First-principles data

| formula | case | method | remark | energy of the transition state relative to the gas-phase reactant [eV] |
|---|---|---|---|---|
| the reaction CH3CH(CH3)OH* → CH3CH(CH2)OH* + H* on Mo(110) precovered with 1.8 CH2CHCHCH2 per nm² | 1.12 nm² cell | rev-vdW-DF2 | this method missed its lab check on clean surfaces' barriers; the layer has a lower arrangement that the search missed; any barrier to entering the layer is left out | -0.20 |